With DFT-PBEsol, we obtain for a (111) film of Fe3Pt (about 9 Å thick) a WF of 4.95 eV. With DFT (LDA), we obtain for a neutral Te monovacancy (site 4 of 4) in MoSeTe (space group Cm) (24-atom supercell) a calculated E_LUMO − E_HOMO of 0.000 eV. Calculations on the neutral vacancy in Cr (chromium) (space group Im3̄m) (32-atom simulation cell, with respect to the elemental phases) with DFT-PBEsol yield a formation energy of 3.02 eV. Measurements on Cr (bcc, Im-3m) find a vacancy formation energy of 2.1 eV. With DFT-PBE, we obtain for the (110) surface of NiCuAl (space group F-43m) (7.9 Å film) a density of electronic states g(E) within roughly 0.2 eV on either side of the Fermi level of 0.555 states/eV per atom.